Computed values

Q: What does HSE06 give for nitrogen vacancy (V_N) in the vicinity of the Si4O5N2/Si(001) interface (interface 2, depth 3.0 Å into a-Si4O5N2, 3 silicon neighbors) (remark: one site in one model)?
A: The integrated spin density in charge state 0 is 1 Bohr magnetons, the shortest Si-Si distance across the vacancy in charge state 0 is 2.34 Å and the Hirshfeld spin moment of the Si atom carrying the most spin, charge state 0 is 0.70 Bohr magnetons.

Task: estimate the HSE06 result for Mg on the Si site paired with a C vacancy in 4H-silicon carbide (4H polytype, charge -1, spin 1/2, on the hexagonal site of C and the quasi-cubic site of Si, about Cs symmetry, nucleus: Si with 4 C at 1.88 to 1.89 Å, 6.26 Å from the atom with the most spin, mean of 2 alike) (remark: the isotropic part lacks core polarization).
Answer: A_iso(²⁹Si) -15.9 MHz and silicon-29 dipolar hyperfine coupling constant (A∥ − A_iso)/2 -1.16 MHz

Q: What does r2SCAN+rVV10 give for a rearranged form of bare β-Ga2O3(010), after adsorbing 2.9 HF per nm² (1.37 nm² cell) (remark: a rebuilt layer, which a real surface needn't reach)?
A: The mean Bader charge before modification of surface O bonded to 1 H of the added atoms is -1.24 e, the avg. Bader partial charge, surface O carrying 1 added H, after modification is -1.27 e, the ⟨d(O–Ga)⟩ of the intact back bonds before modification for surface O bonded to 1 of the added H atoms is 1.831 Å and the mean bond distance from surface O carrying 1 added H to its back-bonded Ga neighbors, intact bonds, after modification is 1.921 Å.

Task: estimate the rev-vdW-DF2 result for solid W(C11H14)(CO)3 (C11H14 has SMILES CC1Cc2ccccc2C1C) (molecular crystal, space group P212121, 4 formula units per primitive cell, hypothetical packing copied from the Cr analogue).
Answer: d_avg(W–C) 2.240 Å, shortest non-bonded C...H distance between molecules 2.64 Å, shortest non-bonded O...H distance between molecules 2.39 Å, closest intermolecular C···C contact 3.42 Å and shortest non-bonded W...O distance between molecules 4.18 Å

Task: estimate the r2SCAN+rVV10 with HSE06 band edges result for Zr on the In site in ordered In0.75Al0.25As [P-43m] (ordered structure, atoms exchanged with the bulk elements) (remark: not checked against measurements).
Answer: defect formation energy at mid-gap -0.38 eV and preferred defect charge q with the electron chemical potential at mid-gap 1 e

Q: What does B2GP-PLYP-D3(BJ)//ωB97X-D3(BJ) give for the gas-phase dissociative electron attachment e⁻ + CHF=CF → C2HF⁻ + F (parent molecule: 1,2-difluorovinyl radical) (remark: not checked against measurements)?
A: The thermodynamic threshold (T = 0 K) is 2.54 eV.

Task: estimate the r2SCAN+rVV10 result for H2 adsorbed on surface-methylated a-SiO2 mimicking SiOCH (per nm²: 2.8 Si-CH3, 1.4 OH) with O-MoO2Br* grafted by reaction of MoO2Br2 at O-H* (byproduct HBr) (slab cell with a surface area of 1.45 nm²) (remark: one patch of a glass that a learned potential made; the slab may have a lower form).
Answer: nearest-neighbour distance from the molecule's H to surface Mo 3.36 Å and Bader charge of the adsorbate 0.00 e

Q: What does r2SCAN+rVV10 give for the etch step *AlCl + *OH + HF(g) + HF(g) → *AlCl-F + HF(g) + H2O(g) (HF turning OH into H2O, with a second HF as the proton's relay) on alpha-Al2O3 (0001) after chlorination, with 5.1 singly coordinated Cl and 5.1 bridging OH per nm² (1.37 nm² slab model)?
A: The ZPE(TS) − ZPE(adsorbed reactant) is -0.06 eV, the change in zero-point energy from the separated reactants to the transition state is 0.06 eV, the zero-point correction ΔE_ZPE to the adsorption energy of the co-adsorbed reactant pair is 0.12 eV and the ZPVE term in ΔEr (sep. reactants → sep. products) is -0.02 eV.

Task: estimate the r2SCAN+rVV10 result for HNEtMe adsorbed on Si0.5Ge0.5(100)-(2×1), with one H on each dimer atom (intact molecule, surface coverage 0.82 nm^-2) (remark: not checked against measurements; one random arrangement of the alloy).
Answer: adsorption energy, defined as E(adsorbate/surface) − E(surface) − E(free adsorbate) -0.35 eV

Q: What does PBEsol ΔSCF on r2SCAN+rVV10 geometries give for a C atom (bonded to 2 H and 2 C; one of 2 alike) of intact adsorbed tricarbonyl(1,3-cyclohexadiene)ruthenium on hydroxylated m-HfO2(-111) with terminal and bridging OH coverages of 2.3 and 2.3 nm⁻² (areal coverage of 0.76 per square nanometer) (remark: its lab check passed, but had no case like this)?
A: The C 1s binding energy (referenced to the vacuum level of the adsorbate-free surface, calibrated to one measured line) is 290.48 eV.

Q: What does PBE0-D3(BJ) give for the gas-phase reaction SbMe2(NEt2) → SbMe2 + NEt2 (remark: not checked against measurements)?
A: The ΔH_diss(298 K) of the bond is 204.2 kJ mol⁻¹ and the entropy change of the reaction at 298 K and 1 bar is 184 J/(mol K).

Q: What does B3LYP-D4/C-PCM with no outer waters give for the aqueous [Ru(NH2OH)(H2O)5]²⁺ ion (octahedral, singlet, ligand bound by 1 amine N, protonated at O on N; ligand, in any protonation state: hydroxylamine)?
A: The O–H distance for the bond involving the most positive hydrogen atom is 0.972 Å, the zero-point energy (ZPE) is 446.2 kJ mol⁻¹ and the CN_Ru is 6.

Task: estimate the r2SCAN+rVV10 result for the reaction Et* + H* → C2H6 (ligand's removal by adsorbed hydrogen; following C2H6 → Et* + H*) on clean iridium (111) surface (lateral cell area of 1.02 nm²).
Answer: ΔE_ZPE of activation -0.03 eV and ZPE correction to the reaction energy, with separated products as the final state 0.09 eV

Q: What does ωB97X-D3(BJ) give for the gas-phase oxidative addition Rh(acac) + H2 → RhH2(acac) (acac: acetylacetonate)?
A: The reactive hydrogen–hydrogen bond length in the second reactant is 0.76 Å and the Mayer bond order for the H-H bond of the second reactant that undergoes reaction is 1.00.

Task: estimate the transition-state theory on optB88-vdW//r2SCAN+rVV10 (no better than guessing on published processes) result for the initial uptake of bis(cyclopentadienyl)ruthenium after the inhibitor aniline (100 Pa; a full layer wherever it stays) on bare Ru(0001) versus methylated amorphous SiO2 (a model of SiOCH), with 2.8 Si-CH3 and 1.4 OH per nm² (precursor at 10 Pa) (remark: r2SCAN+rVV10 missed its lab check on sticking probabilities; first steps on ideal surfaces, not a film's selectivity; one patch of a glass that a learned potential made; the slab may have a lower form; this approach missed its lab check on selectivity; uptake on Ru(0001) may be too high; uptake on SiOCH is rough).
Answer: base-10 logarithm of the uptake rate on Ru(0001) relative to SiOCH at 150 °C 19.0, base-10 logarithm of the uptake rate on Ru(0001) relative to SiOCH at 250 °C 14.9 and base-10 logarithm of the uptake rate on Ru(0001) relative to SiOCH at 350 °C 12.1

Task: estimate the HSE06 result for an O vacancy in ordered Hf0.5Zr0.5O2 [Pc] (polar orthorhombic phase, Hf and Zr in alternate (001) planes, charge +1, spin 1/2, on the O site with 1 Hf and 2 Zr at a mean 2.11 Å, about C1 symmetry, nucleus: O with 2 Zr at 2.14 to 2.15 Å and 2 Hf at 2.14 to 2.29 Å, 2.15 Å from the atom with the most spin).
Answer: smallest-magnitude principal value of the ¹⁷O hyperfine tensor -11.3 MHz, oxygen-17 hyperfine interaction tensor eigenvalue with the middle absolute value -11.3 MHz, principal component of A(¹⁷O) with the largest absolute value -17.4 MHz and core-polarisation term of the isotropic ¹⁷O HFCC 1.37 MHz

Q: What does r2SCAN give for an O atom (bonded to 2 In and 1 Ga at 1.83 to 2.10 Å) in amorphous In-Ga-Zn oxide (In:Ga:Zn = 3:1:1) (defect-free, quenched sample 3) (remark: such values missed their lab check; a learned potential made the glass)?
A: The ¹⁷O C_Q is 4.06 MHz and the EFG tensor asymmetry is 0.54.

Q: What does PBE0-D3(BJ)//ωB97X-D3(BJ) give for the gas-phase ion-pair formation e⁻ + Al(OiPr) → Al⁺ + OiPr⁻ + e⁻ (remark: not checked against measurements)?
A: The thermodynamic threshold (T = 0 K) is 9.33 eV.

Task: estimate the r2SCAN+rVV10//rev-vdW-DF2 result for AlCl2F/RhAl(110) with mixed Al/Rh termination (remark: the same calculation in rev-vdW-DF2 missed its lab check; some starts fell apart, so it may be short-lived).
Answer: energy of adsorption (negative = exothermic) -2.30 eV and reaction energy to form it from solid aluminum and gaseous HCl, HF and H2 -5.65 eV

Task: estimate the HSE06 result for wurtzite Al0.83Sc0.17N with La on 12.5% of the cation sites (stress-free, one quasi-random Al34Sc8La6N48 cell) (remark: the same calculation in r2SCAN+rVV10 missed its lab check).
Answer: kt2 (electromechanical coupling) 12.5 %

Q: What does B2GP-PLYP-D3(BJ)//ωB97X-D3(BJ) give for the gas-phase fragmentation of Nb(OH) into atomic niobium and OH (remark: not checked against measurements)?
A: The dissociation energy at 0 K is 4.78 eV.

Task: estimate the LAK on r2SCAN geometries result for a metal with a share of the trapped electrons at interstitial H (charge -1; with two electrons trapped on metals) in a-Ga-Zn-O (cation ratio Ga:Zn = 5:1) (remark: such values missed their lab check; a learned potential made the glass; some sites may ionize in a larger cell; some sites include a lasting rearrangement of the glass; most sites are probably less stable than at charge +1).
Answer: mean absolute ⁷¹Ga quadrupolar coupling constant C_Q over 12 sites where that atom is Ga 30.0 MHz, smallest magnitude of the ⁷¹Ga quadrupole coupling constant C_Q over 12 sites where the metal is Ga 19.6 MHz, highest gallium-71 quadrupolar coupling magnitude C_Q across 12 sites where the atom is gallium 38.5 MHz and std. dev. (1σ) of abs(C_Q) for ⁷¹Ga over 12 sites where the atom is Ga 5.4 MHz

Task: estimate the r2SCAN + Landauer transport result for the Σ9 (221) symmetric tilt grain boundary about the [1-10] axis in CsCl-type RuAl with P in place of Al (solute coverage 3.75 atoms/nm²) (remark: this method missed its lab check on pure metals' clean boundaries; may not be converged).
Answer: ΔRA relative to the clean boundary 0.185 fΩ m², resistance-area product 1.04 fΩ m², average reflection probability R 58.8 % and Landauer conductance divided by cross-sectional area 0.5679 ×10¹⁵ S/m²

Task: estimate the r2SCAN result for polar Pca2₁ HfO2 with cation-site fractions of 6.25% Gd and 6.25% Nb (zero stress, single Hf28Gd2Nb2O64 SQS, single domain, axis 1 ∥ long axis, axis 3 ∥ P (fluorite reference)) (remark: not checked against measurements).
Answer: stress-form piezoelectric constant (e33) -1.39 C/m2, stress-form piezoelectric constant (e31) -2.08 C/m2, stress-form piezoelectric constant (e32) -1.58 C/m2, stress-form piezoelectric constant (e15) -0.32 C/m2 and stress-form piezoelectric constant (e24) 0.70 C/m2

Q: What does r2SCAN + T-matrix and Boltzmann transport give for Se on As's site in zinc-blende InAs [F-43m] (charge +1, no free-carrier scattering, 1e20 defects/cm³) (remark: this method missed its lab check on dopants that give free carriers; the defect's scattering is probably a little low; the host's gap nearly or wholly closes in this functional)?
A: The relative decrease in lattice thermal conductivity κL at room temperature is 14 % and the 1/κ_defective − 1/κ_pristine at room temperature is 6.6 m K/kW.

Task: estimate the HSE06 result for monoclinic (P21/c) HfO2 with C on 3.12% of the cation sites (stress-free, one quasi-random Hf31CO64 cell) (remark: not checked against measurements).
Answer: calculated band gap (counting any defect levels) 5.69 eV

Q: What does rev-vdW-DF2 give for the Cu(111) slab with a single Ti-for-Cu substitution at 4.1 Å depth?
A: The z(Ti) − z(top atoms of clean surface) is -4.09 Å, the off-site relaxation distance of titanium is 0.06 Å, the r(Ti–nearest Cu) is 2.57 Å, the Bader charge on Ti is 1.23 e and the maximum host-atom displacement Δr_max is 0.08 Å.

Q: What does r2SCAN ΔSCF give for a Zn atom (neighbours O at 1.89, 1.95, 1.97 and 2.03 Å; nearest metal Ga at 2.88 Å; 3.46 Å from the defect) at an O vacancy (charge +2; the missing O was bonded to 2 Ga and 1 Zn; nearest metals Ga at 2.2 Å, Zn at 2.3 Å, Ga at 2.6 Å, Zn at 3.0 Å and Ga at 3.3 Å) in underdense amorphous InGaZnO4 of density 5.24 g/cm³ (remark: not checked against measurements; a learned potential made the glass; the structure isn't a minimum in HSE06; includes a lasting rearrangement of the glass; without the cell's charged background, about 0.2 eV higher per unit of positive charge)?
A: The Zn 2p XPS binding energy shift vs. the mean over Zn atoms in the defect-free film is -0.34 eV.

Q: What does rev-vdW-DF2 give for the HBr* ⟶ Br* + H* dissociation on the Si-terminated (111) facet of TiSi2 (C54 phase) (remark: this method missed its lab check; the saddle is mainly another motion than the bond's breaking)?
A: The activation energy from the adsorbed reactant is 0.00 eV and the transition-state energy referenced to the vapor-phase reactant is -0.26 eV.

Q: What does ωB97M-V//ωB97X-D3(BJ) give for dissociative electron capture by gaseous SnH2Br2 to give SnH2Br + Br⁻ (remark: not checked against measurements)?
A: The thermodynamic threshold (T = 0 K) is 0.01 eV.

Q: What does HSE06 give for Mn on the Si site in β-silicon nitride [P63/m] (N↑ − N↓ equivalent to 3 μB at q = 0 and 4 μB at q = -1) (remark: from an extrapolated curve; such barriers missed their lab check, and real ones can be far lower)?
A: The hole capture barrier Eb (classical, CCD, initial charge state q = -1) is 0.19 eV.

Q: What does r2SCAN+rVV10 give for one Ta atom on free-standing monolayer 1H-WSe2 with two neighbouring empty Se columns (where it lands, in a periodic sheet of 77 atoms)?
A: The absolute HOMO level on the vacuum scale, atom side is -4.75 eV and the lowest unoccupied level relative to vacuum on the atom side is -4.27 eV.